DFT results

Ba3PbCa4Te8 (I4/mmm) was studied in PBEsol, where its enthalpy of formation equals -1.47 eV/atom.
The (100) face of Ag2Al (P4/nmm) (8.6 Å thick layer) was studied in HSE06, where its electron work function equals 4.02 eV.
Within rev-vdW-DF2, a sheet of PbAt2 (R-3m) (2 layers) is found to have an electron effective mass m* of 0.18 m_e.
Zn3In (Cmcm) was studied in LDA, where its density of states within about 0.2 eV of the Fermi energy equals 0.306 states/eV per atom.
The (10-10) face of AuIn (P63/mmc) (14.9 Å thick layer) was studied in LDA (remark: doubtful), where its density of states within about 0.2 eV of the Fermi energy equals 0.381 states/eV per atom.
Cd_In (site 2 of 2) in Mg12PtIn3 (P4/mmm) (substituted fraction x = 1/6) was studied in AM05 (remark: doubtful: it includes the strain energy of another functional's geometry), where its energy of substitution equals 0.13 eV.
Rb2PdH2 (I4/mmm) was studied in HSE06 (remark: doubtful: it includes the strain energy of another functional's geometry), where its enthalpy of formation equals -0.31 eV/atom.
Within HSE06, Ru_Ag in silver indium selenide (R-3m) (substituted fraction x = 1/13) is found to have a calculated E_LUMO − E_HOMO of 0.000 eV.
Al_Ga (site 1 of 2) in AgGa2Se4 (I-4) (substituted fraction x = 1/10) was studied in PBEsol, where its energy of substitution equals -0.55 eV.
Within r2SCAN, neutral vanadium on the palladium site (site 1 of 2) in VPd4Cu3 (Pmma) (periodic cell with 32 atoms) is found to have an average outward displacement of the defect's nearest neighbors of -0.010 angstrom and a largest displacement of a host atom of 0.065 angstrom.
Within LDA, Ni_Co in Sc2CoAl3 (P63/mmc) (doped with 25% nickel) is found to have a density of states within about 0.4 eV of the Fermi energy of 0.813 states/eV per atom.
The (010) face of chromium diarsenide (Cmc21) (5.7 Å thick layer) was studied in MS-B86bl (remark: doubtful: the cells may be in different spin or electronic states, so their differences needn't come from the stated change), where its electron work function equals 4.86 eV.
A (010) film of Au2Ag6Sb (slab thickness of about 13 Å, indexed in the ordered cell, Ag atoms nearest the surface replaced with Cd) was studied in HSE06, where its calculated band-gap energy equals 0.00 eV.
Within r2SCAN, MnRh2Al3 (P4/mmm) (remark: doubtful) is found to have an elastic stiffness coefficient c44 of 125.3 GPa, a ν_H of 0.235, an aggregate compressional wave velocity V_P of 6.341 km s⁻¹, a shear sound speed (polycrystalline) of 3.730 km s⁻¹ and a Debye temperature (elastic) of 518.7 K.
HfZrV2Se8 (C2/m) was studied in HSE12s, where its calculated band-gap energy equals 0.00 eV.
Within LDA, Sn_i^{0} in SnSi13 (Imm2) (periodic cell with 28 atoms) is found to have a calculated E_LUMO − E_HOMO of 0.000 eV.
Within DD-r2SCANH, Pb substituting for In in MgInF5 (C2/c) (1 in 4) is found to have a calculated E_LUMO − E_HOMO of 4.303 eV, a net spin magnetisation per cell of 1 μB and a maximum atom-resolved spin moment of 0.284 μB.
Within HSE06, a (110) film of TiVO4 (thickness ≈ 14 Å, indexed as {112} in the underlying tetragonal cell) (remark: doubtful) is found to have a calculated band-gap energy of 0.85 eV.
W_Si in barium disilicide (P6/mmm) (substituted fraction x = 1/24) was studied in r2SCAN-L, where its density of states within about 0.4 eV of the Fermi energy equals 0.482 states/eV per atom.
Zn_i^{0} in ScNiZn3 (Pm-3m) (periodic cell with 30 atoms) was studied in optB86b-vdW, where its density of states within about 0.4 eV of the Fermi energy equals 0.470 states/eV per atom.
Cd_Mg (site 2 of 2) in Mg3Sc9O2 (P-3m1) (substituted fraction x = 1/6) was studied in HSE06, where its density of states within about 0.4 eV of the Fermi energy equals 0.651 states/eV per atom.
V_Ag^{0} (next to 2 Ag and 10 Au) in Au7Ag5 (C2/m) (periodic cell with 36 atoms) was studied in PBEsol, where its density of states within about 0.4 eV of the Fermi energy equals 0.274 states/eV per atom.
The (100) surface of SrCuO2 (Cmcm) (5.4 Å film) was studied in r2SCAN+D3(BJ)-ATM, where its density of states within about 0.2 eV of the Fermi energy equals 0.332 states/eV per atom.
Within r2SCAN+SOC, TaMo3 (P4/nmm) (remark: doubtful: it includes the strain energy of another functional's geometry) is found to have an enthalpy of formation of -0.14 eV/atom.
Within r2SCAN, Ta3NbC2N2 (P-6m2) is found to have an enthalpy of formation of -0.82 eV/atom.
Hg3Mg2S4Se (Imm2) was studied in PBEsol, where its enthalpy of formation equals -0.57 eV/atom.
Ga_Ge in Hf3Ge (P1) (substituted fraction x = 1/8) was studied in PBEsol, where its energy of substitution equals 0.88 eV.
Within LDA, CrNi5 (P4/mmm) is found to have a density of states within about 0.2 eV of the Fermi energy of 2.075 states/eV per atom and a maximum atom-resolved spin moment of 0.000 μB.
The (110) face of Ti2CrCo (Fm-3m) (8.4 Å thick layer) was studied in PBEsol, where its density of states within about 0.2 eV of the Fermi energy equals 1.055 states/eV per atom, its spin polarization ratio near the Fermi energy equals -23.51 % and its maximum atom-resolved spin moment equals 2.416 μB.
A neutral Ge-on-Mo antisite (site 2 of 3) in Nb6Mo5Ge (C2/m) (24-atom cell) was studied in HSE06, where its density of states within about 0.4 eV of the Fermi energy equals 0.433 states/eV per atom.
Within LDA, a neutral Al-on-Ti antisite in Hf2Ti2Al3 (Cmmm) (28-atom cell, from the pure elements) (remark: doubtful: it includes the strain energy of another functional's geometry) is found to have an E_f of 0.62 eV.
Within vdW-DF-cx, Au_Si in FeSi-type cobalt monosilicide (substituted fraction x = 1/16) is found to have a calculated E_LUMO − E_HOMO of 0.000 eV.